Simulation summary

Compound  System  Method  Remark  Result
H3O⁺-assisted hydrolysis of SiF3–OSiH3 (a cluster mimicking SiO2) at the Si–O bond in water  6 extra explicit H2O, [etchant] = 1 M, associative pathway  ωB97M-V/SMD//B3LYP-D4  this method missed its lab check; probably too high, as the hydronium must stay beside the bond  electronic energy of INT3 (adduct) relative to the separated reactants -23.4 kJ mol⁻¹; electronic energy change from the isolated reactants to the product complex -37.9 kJ mol⁻¹
wet HF etch of the Si-O bond of SiF3-OAl(OH)3⁻ (Al-silicate cluster)  3 extra explicit H2O, [etchant] = 1 M, associative pathway  ωB97M-V/SMD//B3LYP-D4  this method missed its lab check; includes the metal's uptake of water; the metal may hold too few waters; forms with a further bridge, which can be much lower, were left out  electronic energy of INT3 (adduct) relative to the separated reactants -89.5 kJ mol⁻¹; electronic energy of the fourth saddle point (hydrogen transfer) measured from the separated-reactant limit -81.8 kJ mol⁻¹; ΔE(INT4, adduct) vs. separated reactants -84.5 kJ mol⁻¹; electronic energy of TS5 (Si–O bond cleavage) relative to the separated reactants -55.3 kJ mol⁻¹; electronic energy change from the isolated reactants to the product complex -70.9 kJ mol⁻¹
the aqueous cleavage of the Si-N bond of Si(OSiH3)2(NH2)-NHSiH3 (a cluster model of silicon oxynitride) by two HF  3 further explicit waters, etchant at 1 mol/L, its parts already together, associative path  ωB97M-V/SMD//B3LYP-D4  this method missed its lab check  electronic energy of INT3 (adduct) relative to the separated reactants -176.4 kJ mol⁻¹; Eel(TS4, Si–N cleavage) − Eel(separated reactants) -135.0 kJ mol⁻¹; electronic energy change from the isolated reactants to the product complex -148.0 kJ mol⁻¹